Task: estimate the DFT (r2SCAN) result for the tetragonal SrZnAsF (101) surface (No. 129) (As-terminated, with ZnF beneath).
Answer: outer atoms move out from slab middle (As) 0.01 Å

Q: What does DFT (r2SCAN) give for the orthorhombic Zr3S (100) surface (No. 63) (Zr3S-terminated, with Zr3S beneath)?
A: The outer atoms move out from slab middle (S) is -0.04 Å.

Q: What does DFT (r2SCAN) give for the monoclinic niobium dioxide (001) surface (No. 14) (O-terminated, with O and Nb beneath)?
A: The outer atoms move out from slab middle (O) is -0.21 Å.

Task: estimate the DFT (r2SCAN) result for the tetragonal Ti4VRh3 (101) surface (No. 139) (terminated by half a plane of V, with Ti beneath).
Answer: outer atoms move out from slab middle (V) -0.30 Å

Task: estimate the DFT (r2SCAN) result for the (110) surface of Heusler YAu2In (Fm-3m) (ending in YAu2In over YAu2In).
Answer: outer atoms move out from slab middle (Au) 0.01 Å, outer atoms move out from slab middle (Y) -0.03 Å and outer atoms move out from slab middle (In) 0.07 Å

Q: What does r²SCAN+rVV10 give for the (100) surface of Ba4InO (Cmcm) (ending in Ba4InO over Ba4InO)?
A: The outer atoms move out from slab middle (O) is -0.16 Å and the outer atoms move out from slab middle (In) is -0.35 Å.

Q: What does DFT (r2SCAN) give for the monoclinic lanthanum(III) molybdate (010) surface (No. 15) (terminated by 2 O, with 4 O beneath)?
A: The outer atoms move out from slab middle (O) is 0.29 Å.

Q: What does DFT (r2SCAN) give for the monoclinic gadolinium titanate (110) surface (No. 12) (O-terminated, with O and Gd beneath)?
A: The outer atoms move out from slab middle (O) is -0.01 Å.

Task: estimate the DFT (r2SCAN) result for the cubic strontium nitrate (110) surface (No. 205) (terminated by half a plane of O, with NO2 beneath).
Answer: outer atoms move out from slab middle (O) 0.49 Å

Q: What does DFT (r2SCAN) give for the monoclinic Ca3NiAg (10-1) surface (No. 11) (CaAg-terminated, with Ca beneath)?
A: The outer atoms move out from slab middle (Ca) is -0.07 Å and the outer atoms move out from slab middle (Ag) is -0.18 Å.

Task: estimate the r²SCAN+rVV10 result for the orthorhombic Ba3TaAs3O (011) surface (No. 62) (BaAs-terminated, with BaAs and TaO beneath).
Answer: outer atoms move out from slab middle (Ba) -0.28 Å and outer atoms move out from slab middle (As) 0.02 Å

Task: estimate the DFT (r2SCAN) result for the rhombohedral SrGa2Sb2O7 (10-14) surface (No. 155) (O-terminated, with Ga, O and SbO beneath).
Answer: outer atoms move out from slab middle (O) -0.15 Å

Q: What does DFT (r2SCAN) give for the tetragonal La5Cu5O13 (110) surface (No. 83) (terminated by half a plane of LaCuO, with O beneath)?
A: The outer atoms move out from slab middle (La) is -0.51 Å, the outer atoms move out from slab middle (Cu) is 0.20 Å and the outer atoms move out from slab middle (O) is 0.78 Å.

Task: estimate the DFT (r2SCAN) result for the PbFCl-type gadolinium oxychloride (001) surface (Cl-terminated, with Gd beneath).
Answer: outer atoms move out from slab middle (Cl) 0.09 Å

Task: estimate the DFT (r2SCAN) result for the tetragonal BaRh2Ge2 (001) surface (No. 139) (terminated by half a plane of Ba, with Ge beneath).
Answer: outer atoms move out from slab middle (Ba) -0.34 Å

Q: What does DFT (r2SCAN) give for the rhombohedral NiCu (01-12) surface (No. 166) (terminated by 0.5 Cu (out of NiCu), with NiCu0.5 (out of NiCu) and NiCu beneath)?
A: The outer atoms move out from slab middle (Cu) is -0.13 Å.

Q: What does DFT (r2SCAN) give for the (001) surface of NbNiAs (Pnma) (ending in Nb over As)?
A: The outer atoms move out from slab middle (Nb) is -0.18 Å.

Task: estimate the DFT (r2SCAN) result for the (001) surface of La3Ti2O7 (I4/mmm) (ending in O over La).
Answer: outer atoms move out from slab middle (O) -0.09 Å

Q: What does r²SCAN+U give for the (10-10) surface of La3MnGa5O14 (P321) (ending in O over La)?
A: The outer atoms move out from slab middle (O) is -0.18 Å.

Task: estimate the r²SCAN+rVV10 result for the tetragonal Ga2AlSb3 (116) surface (No. 119) (Ga2AlSb3-terminated, with Ga2AlSb3 beneath).
Answer: outer atoms move out from slab middle (Ga) -0.51 Å, outer atoms move out from slab middle (Sb) 0.27 Å and outer atoms move out from slab middle (Al) -0.51 Å

Q: What does DFT (r2SCAN) give for the tetragonal SmOs4B4 (100) surface (No. 86) (terminated by half a plane of Sm, with Os beneath)?
A: The outer atoms move out from slab middle (Sm) is -0.30 Å.

Task: estimate the DFT (r2SCAN) result for the monoclinic Ba2(O2)F2 (110) surface (No. 12) (BaF-terminated, with O beneath).
Answer: outer atoms move out from slab middle (Ba) -0.35 Å and outer atoms move out from slab middle (F) -0.41 Å

Q: What does DFT (r2SCAN) give for the orthorhombic Sc3IrC4 (112) surface (No. 71) (C-terminated, with Sc beneath)?
A: The outer atoms move out from slab middle (C) is -0.40 Å.

Task: estimate the r²SCAN+rVV10 result for the (10-1) surface of Sr5YSe6 (C2/m) (ending in Se over Sr5YSe4).
Answer: outer atoms move out from slab middle (Se) 0.02 Å

Q: What does DFT (r2SCAN) give for the cotunnite-type strontium hydride (101) surface (No. 62) (SrH-terminated, with H beneath)?
A: The outer atoms move out from slab middle (H) is 0.18 Å and the outer atoms move out from slab middle (Sr) is -0.25 Å.

Task: estimate the DFT (r2SCAN) result for the orthorhombic TaW (010) surface (No. 65) (TaW-terminated, with TaW beneath).
Answer: outer atoms move out from slab middle (Ta) 0.01 Å and outer atoms move out from slab middle (W) -0.16 Å

Q: What does DFT (r2SCAN) give for the (100) surface of BaIrIn2 (Cmcm) (ending in BaIrIn2 over BaIrIn2)?
A: The outer atoms move out from slab middle (Ba) is 0.06 Å, the outer atoms move out from slab middle (Ir) is -0.31 Å and the outer atoms move out from slab middle (In) is -0.01 Å.

Task: estimate the DFT (r2SCAN) result for the tetragonal DyBi2O4Br (102) surface (No. 123) (O-terminated, with O and Bi beneath).
Answer: outer atoms move out from slab middle (O) -0.27 Å

Task: estimate the DFT (r2SCAN) result for the trigonal Ni2In3 (0001) surface (No. 164) (In-terminated, with Ni beneath).
Answer: outer atoms move out from slab middle (In) 0.00 Å

Q: What does r²SCAN+rVV10 give for the (001) facet of tetragonal cesium tetrachlorochromate(II) (No. 139) (CsCl-terminated, with CrCl2 beneath)?
A: The outer atoms move out from slab middle (Cs) is -0.03 Å and the outer atoms move out from slab middle (Cl) is 0.00 Å.

Task: estimate the DFT (r2SCAN) result for the orthorhombic Zr2Al3 (100) surface (No. 43) (ZrAl-terminated, with Al beneath).
Answer: outer atoms move out from slab middle (Al) -0.02 Å and outer atoms move out from slab middle (Zr) -0.15 Å

Q: What does r²SCAN+rVV10 give for the tetragonal cadmium tin arsenide (001) surface (No. 115) (terminated by half a plane of Cd, with As beneath)?
A: The outer atoms move out from slab middle (Cd) is -1.13 Å.